DFT results

Within PBEsol+D3(BJ), Na2Bi2Se3S (space group Imm2) (remark: doubtful: it includes the strain energy of another functional's geometry) is found to have a mixing energy relative to NaBiS2 and NaBiSe2 in the I41/amd structure of 7.772 meV atom⁻¹.
NaBiSeS (space group I41md) was studied in SevenNet-l3i5 (machine-learned potential) (remark: doubtful: the cell and its end members may not have kept one structure), where its mixing energy relative to NaBiS2 and NaBiSe2 in the I41/amd structure equals 9.055 meV atom⁻¹.